Simulation summary

We ran optB88-vdW//rev-vdW-DF2 on HCHO* → HCO* + H*, Ru(0001), 3.1 Me-amd nm⁻² precoverage (1.59 nm² cell, Me-amd: N,N'-dimethylacetamidinate) (remark: the same calculation in rev-vdW-DF2 missed its lab check on clean surfaces' barriers; an adsorbed state may be short-lived) and found that its reverse activation barrier from the separately adsorbed products is 0.38 eV.
We ran r²SCAN+rVV10//rev-vdW-DF2 on the reaction Si2H6* → 2 SiH3* on Co/Si-terminated CoSi(100) precovered with 2.6 acac per nm² (1.56 nm² cell, acac: acetylacetonate) (remark: the same calculation in rev-vdW-DF2 missed its lab check on clean surfaces' barriers; the barrier may be too high, as the path starts above the reactants' lowest state; the slab's lower magnetic state isn't used) and found that its reverse activation barrier from the separately adsorbed products is 1.57 eV and its ETS − E(gas-phase reactant) is 0.54 eV.
When the reaction SiH3CH3* → CH3* + SiH3* on Ru/Si-terminated CsCl-type RuSi(110) precovered with 6.2 CO per nm² (0.97 nm² cell) is calculated with RPBE//rev-vdW-DF2 (remark: the surface itself rearranges), the reverse activation barrier from the separately adsorbed products is 1.35 eV, the ETS − E(gas-phase reactant) is 1.77 eV and the ΔETS relative to the clean surface (gas-phase reference for both) is 1.16 eV.